| compound | space group | case | method | remark | result |
|---|---|---|---|---|---|
| gaseous SnMe(NH2) | - | name: amido(methyl)tin | CCSD(T)//ωB97X-D3(BJ) | not checked against measurements | IE_v 8.36 eV; first adiabatic ionization energy 8.08 eV; vertical electron affinity 0.13 eV; EA_adiab 0.36 eV; E(neutral) − E(anion) at the anion's equilibrium geometry 0.53 eV |
| organosilicate glass (SiCOH) with CH2 as a quarter of its bridges (modelled as Si32C16O48H32) | - | reaction Si-O + HCl → Si-Cl + H-O of one molecule with one Si-O bond, at one 1.62 Å bond picked as typical, with the attacked Si bonded to 3 O and 1 C, and the leaving O to 2 Si at an angle of 142° to the bond | r2SCAN+rVV10 | the glass is a bond-switching model; the attacked bond doesn't fully break | change in zero-point energy on reaction (from the free molecule and the empty glass) 0.15 eV |
| cobalt | P6_3/mmc | - | RPBE on rescaled PBEsol geometries | not checked against measurements | bulk ballistic G/A along [1-100] (T = 300 K) 1.04 ×10¹⁵ S/m² |
| gas-phase reaction BH2(OMe) → BH3 + HCHO | - | - | transition-state theory on PBE0-D3(BJ)//ωB97M-V | not checked against measurements; the saddle lies below the separated products | decadic logarithm of k∞ in s⁻¹ at a temperature of 200 °C -12.5; decadic logarithm of k∞ in s⁻¹ at a temperature of 300 °C -7.8; decadic logarithm of k∞ in s⁻¹ at a temperature of 400 °C -4.6 |
| one N atom replacing one O atom in amorphous In-Ga-Zn oxide (In:Ga:Zn atomic ratio 10:1:1) | - | at an O site originally bonded to In at 2.09 Å, In at 2.15 Å, In at 2.26 Å, In at 2.42 Å, Fermi level at the conduction band minimum, against ½N2 and ½O2 | HSE06 | a learned potential made the glass; not checked against measurements, and a related check on crystals missed; one site in one model | defect formation energy E^f[X^q] for q = -1 4.00 eV |
| LaSn2 | Cmmm | r2SCAN structure, axes a < c < b | LAK + Boltzmann transport with a constant mean free path | the same calculation in r2SCAN missed its lab check | ordinary RH (B ∥ a, B → 0, 295 K) 8.24 ×10⁻¹⁰ m³/C; weak-field ordinary Hall coefficient at 295 K with the magnetic field along the b axis -4.12 ×10⁻¹⁰ m³/C; RH (ordinary, B → 0, B ∥ c, T = 295 K, negative if electron-like) 2.91 ×10⁻¹⁰ m³/C; ordinary RH at 295 K (low-field limit, directional average, negative if electron-like) 2.34 ×10⁻¹⁰ m³/C |
| amorphous In-Ga-Zn-O (In:Ga:Zn = 2:2:1) | - | In atom (bonded to 5 O at 2.04 to 2.32 Å), defect-free, quenched sample 6 | r2SCAN | such values missed their lab check, which had only other elements; a learned potential made the glass | C_Q(¹¹⁵In) -148 MHz; EFG asymmetry parameter η 0.22 |
| clean germanium-terminated silicon (001) surface, 2×1 | - | reaction In (adatom) + Ge (top layer) → In (top layer) + Ge (adatom) (an adatom's exchange into the top layer), 2.36 nm² cell | r2SCAN+rVV10 | - | change in zero-point energy on reaction -0.01 eV |
| indium phosphide | - | P-site O (OP), charge -1, no free-carrier scattering, 1e20 defects/cm³ | PBEsol (partly with r2SCAN force constants) + T-matrix and Boltzmann transport | the same calculation in r2SCAN missed its lab check on dopants that give free carriers; the defect's scattering is probably a little low; from a small supercell, whose images affect the defect strongly | avg. phonon-defect relaxation rate 1/τ_def (f = 0.5 THz) 0.12 ns⁻¹; avg. phonon-defect relaxation rate 1/τ_def (f = 1 THz) 3.4 ns⁻¹; avg. phonon-defect relaxation rate 1/τ_def (f = 1.5 THz) 49 ns⁻¹; avg. phonon-defect relaxation rate 1/τ_def (f = 2 THz) 56 ns⁻¹; avg. phonon-defect relaxation rate 1/τ_def (f = 3 THz) 1.9 ns⁻¹ |
| thermal ALD of CoSi2 on Si-terminated CoSi2(111) using Co2(CO)8, SiCl4 and H2 in sequence | - | doses: 10 Pa for 2 s then 100 Pa for 10 s then 100 Pa for 10 s, with 5 s purges | a mean-field microkinetic model on RPBE//rev-vdW-DF2 (worse than guessing on published processes) | this model missed its lab check; growth from the precursor alone may be false; the model has no sink for the precursor's carbon, so any that stays limits growth; no growth of CoSi2; that may be false, as this functional puts deposition too far uphill | net GPC (Co, 200 °C) 0.00 atoms/nm²; net GPC (Si, 200 °C) 0.00 atoms/nm² |
| splitting of CCHCCCH(C)O* into co-products CCHCC* and CCHO* on the (10-15) face of ruthenium | - | - | optB88-vdW//rev-vdW-DF2 | not checked against measurements | energy change of the surface reaction, each species adsorbed on its own -1.16 eV |
| WSi2 | I4/mmm | free-standing 0.45 nm thick (110) film, 2 atomic layers | RPBE on rescaled r2SCAN geometries | - | N(EF) 0.928 states/(eV atom) |
| rock-salt-structured MgO with Mg-site Be substitution (4 in 16 f.u.) | - | one quasi-random cell, (111) film at +2% biaxial strain, space group P1, pseudocubic axes a ≤ b ≤ c | PBEsol | the same calculation in r2SCAN+rVV10 missed its lab check; for one orientation of the dopants; r2SCAN+rVV10 missed a lab check of how strain shifts anatase's soft mode | soft-mode frequency along the a axis 368 cm^-1; soft TO mode frequency for E ∥ b 261 cm^-1; soft-mode frequency along the c axis 416 cm^-1; soft-mode share of the a-axis lattice permittivity 0.08; relative weight of the soft mode in the phonon part of the permittivity (E ∥ b) 0.08; proportion of the ionic dielectric response along c arising from the soft phonon 0.11 |
| amorphous In-Ga-Zn-O (In:Ga:Zn = 5:1:3) | - | O atom (bonded to 1 In and 3 Zn; 3.05 Å from the defect) at an O vacancy holding one H (charge +1; as H on metal; the missing O was bonded to 2 In, 1 Ga and 1 Zn; nearest metals Ga at 2.0 Å, In at 2.3 Å, In at 2.5 Å, Zn at 2.5 Å and In at 3.4 Å) | LAK on r2SCAN geometries | such values missed their lab check; a learned potential made the glass | nuclear quadrupole coupling constant C_Q of ¹⁷O 1.34 MHz |
| gaseous InMe2(NSi2H6) | - | name: (disilylamido)dimethylindium | B2GP-PLYP-D3(BJ)//ωB97X-D3(BJ) | not checked against measurements | IE_v 9.02 eV; first adiabatic ionization energy 8.24 eV; EA_adiab 0.78 eV; E(neutral) − E(anion) at the anion's equilibrium geometry 1.74 eV |
| tantalum | Im-3m | free-standing [110] nanowire (d = 0.63 nm), 8 atoms per repeat | r2SCAN | this method missed its lab check on elements' work functions; magnetic here, unlike the bulk, perhaps spuriously | workfunction ϕ 3.74 eV |
| β-ZrF4(100) | - | reaction ZrH2* + 2 F* → Zr vacancy + ZrH2F2(g) at a top Zr atom (originally bonded to 6 F), 1.54 nm² cell | ωB97M-V//r2SCAN+rVV10 | not checked against measurements | energy to desorb the etch product 3.50 eV |
| (2×2)-O_fcc/Ir(111) at θ_O = 0.25 | - | C atom (bonded to H and 2 C, and to Ir of the surface; C-C 1.42 to 1.51 Å, C-surface Ir 2.17 Å; one of 3 alike) of intact adsorbed benzene, coverage 0.98 per nm² | r2SCAN ΔSCF on r2SCAN+rVV10 geometries | not checked against measurements; a bond of the surface opens | core-level C 1s binding-energy shift (relative to C bonded to H and 2 C in gaseous C6H6, after adding the adsorbate-free surface's work function) -0.76 eV; initial-state part of the C 1s shift (relative to C bonded to H and 2 C in gaseous C6H6, after adding the adsorbate-free surface's work function) 2.07 eV; final-state (screening) part of the C 1s shift (relative to C bonded to H and 2 C in gaseous C6H6, after adding the adsorbate-free surface's work function) -2.83 eV |
| an extra Cu atom in amorphous HfO2 | - | mean over cells' lowest sites | r2SCAN+rVV10 on r2SCAN geometries | not checked against measurements; a learned potential made the glass; charge or spin leaves the guest in some cells | ε(+1/-1) − Ev 3.40 eV |
| an isolated pair of neutral Te and Hf atoms | - | lowest electronic state found, classical scattering by the repulsive part of the potential, by centre-of-mass energy | scalar-relativistic CCSD(T) | not checked against measurements | momentum-transfer cross section at 100 eV 5.75 Å² |
| amorphous In-Ga oxide (In:Ga = 2:1) | - | In atom (bonded to 7 O at 2.17 to 2.42 Å), defect-free, quenched sample 2 | LAK on r2SCAN geometries | such values missed their lab check, which had only other elements; a learned potential made the glass | C_Q(¹¹⁵In) -182 MHz |
| amorphous In-Ga-O with In:Ga = 3:1 | - | In atom (with a share of the trapped electrons; neighbours O at 2.12, 2.14, 2.16 and 2.27 Å; nearest metal In at 2.86 Å; 4.28 Å from the defect) at interstitial H (charge -1; as a hydroxyl; nearest metals Ga at 2.4 Å, Ga at 2.5 Å, In at 2.7 Å, Ga at 2.8 Å and In at 3.0 Å) | r2SCAN | a learned potential made the glass; it may ionize in a larger cell; metals trap two of the electrons, and in HSE06 such forms are almost never as stable as charge +1; includes a lasting rearrangement of the glass | increase in s-electron count within the atomic sphere relative to the same atom without the defect 0.08 |
| gas-phase reaction Zn(N(CH3)2)(C2H5) → ZnH(C2H5) + CH3NCH2 | - | - | r2SCAN+rVV10//PBE0-D3(BJ) | not checked against measurements | ΔH_rxn at 298 K 111.3 kJ/mol |
| SiOCH model surface of methylated a-SiO2 (2.8 Si-CH3/nm², 1.4 OH/nm²) | - | reaction [CHO2]* + Ru(EtCp)2 → EtCp* + [CHO2]Ru(EtCp) (Ru(EtCp)2 = bis(ethylcyclopentadienyl)ruthenium) at a full inhibitor layer of HCOOH (bound by HCOOH + OH* → CHO2* + H2O; 1.4 per nm²), less one molecule per cell,, 1.45 nm² cell, gas at 10 Pa | transition-state theory on r2SCAN+rVV10 | not checked against measurements; from a constrained structure, not a true saddle; one patch of a glass that a learned potential made; the slab may have a lower form; with estimated vibrations | log10(r_net / s⁻¹) per site at 150 °C, competing reactions neglected -35.6; log10(r_net / s⁻¹) per site at 250 °C, competing reactions neglected -29.1; log10(r_net / s⁻¹) per site at 350 °C, competing reactions neglected -24.6 |